Calculations on orthorhombic LaBiRuO5 (Imm2) with r²SCAN+rVV10 yield a largest atomic moment of 0.87 μB and a magnetisation of 0.00 T.
With r2SCAN, we obtain for TiMoPt2 (P21/m) a density of 14.38 g/cm³, an energy above competing phases of 34 meV/atom, a cohesive energy of 6.13 eV/atom and a states at Fermi level of 0.45 per eV per atom.